Computed values

| Formula | System | Theory | Remark | Transition level below conduction band (+1/-1) [eV] | Transition level below conduction band (+1/-1, after any downhill hop at each charge) [eV] |
|---|---|---|---|---|---|
| interstitial H in a-InGaZnO4 at a reduced density of 5.24 g/cm³ | avg. over sites | r²SCAN | a learned potential made the glass; not checked against measurements; the RPA puts such levels lower in energy; some of its traps are shallow in r2SCAN, and may ionise in a larger cell | -0.62 | -0.62 |